* Hf4S2Se5Te (No. 6), neutral vacancy on the Te sublattice (V_Te), periodic cell with 48 atoms: rev-vdW-DF2 calculated HOMO-LUMO gap 0.000 eV
* (11-20) GaAl3As2Sb2 surface (No. 156), 6.3 Å thin film: HSE06 nearest-neighbor distance averaged over all atoms 2.492 Å, slab thickness d between the centres of the outermost atoms 4.865 Å, shortest interatomic distance 2.411 Å
* MgAl2O4 (Cmcm), Ga substituting for Al, 1 in 20: r2SCAN+rVV10 (remark: doubtful: the cell isn't fully relaxed) calculated width of the largest electronic gap close to EF 5.909 eV, calculated HOMO-LUMO gap 5.909 eV
* BaCuCoF6 (C2): PBEsol shear modulus (VRH average) 16.55 GPa, isotropic Young's modulus in the Voigt–Reuss–Hill (VRH) scheme 45.49 GPa, largest local spin magnetic moment μ_spin 2.750 μ_B, νH 0.375, longitudinal sound speed in the polycrystalline material 4.289 km/s, transverse wave speed cT in a polycrystalline solid 1.919 km/s
* CrAl (P4/nmm): PET-OMat-S (machine-learned potential) V/N 13.1 A^3/atom
* TiNi4 (I4/m), (110) surface, 7.9 Å film: HSE06 electronic DOS in a window of about ±0.2 eV centered on the Fermi energy 0.472 states/eV per atom
* SnGeSi4N8 (No. 82), neutral Ge self-interstitial (Ge_i), periodic cell with 28 atoms: PBEsol calculated width of the largest electronic gap close to EF 0.393 eV, calculated HOMO-LUMO gap 0.393 eV
* CoPt3 (No. 187), Co-site Mn (Mn_Co), 1 of 9 replaced: r2SCAN (remark: doubtful) total spin moment per cell 28.98 μ_B
* Y2NiZn (Fm-3m), Cu substituting for Ni, 12.5% Cu: vdW-DF2 electronic DOS in a window of about ±0.4 eV centered on the Fermi energy 0.824 states/eV per atom
* (11-20) Ag3Cu surface (No. 187), 4.2 Å thin film: PBEsol electronic DOS in a window of about ±0.2 eV centered on the Fermi energy 0.286 states/eV per atom
* IrGe4 (No. 152), Ge-site Ta (Ta_Ge) (site 2 of 3), 1 of 24 replaced: r2SCAN lattice parameter a 6.198 Å, lattice parameter c 7.877 Å, average nearest-neighbor distance at the 4-coordinate dopant site 2.601 Å, relative change in mean atomic volume 0.004 %
* PbCO2Cl (No. 12), C-site P (P_C), 1 of 8 replaced: DD-r2SCANH total spin moment per cell 1 μ_B